First-principles data

crystal; symmetry; case; functional; computed band gap [eV]; measured
Na2CdSi; F-43m; -; DFT-PBE; 0.00; -
ordered InSe0.5S0.5; P-3m1; 2D slab, 2 ML; PBE+D3(BJ); 1.29; -
wurtzite aluminum monophosphide; -; -; DFT-PBEsol; 1.82; AlP (phase not stated): band gap = 2.5 eV (indirect, at low temperature)
(11-20)-oriented Li2BiNbO6 surface; R-3; d_slab = 10.3 Å; DFT (LDA); 1.06; -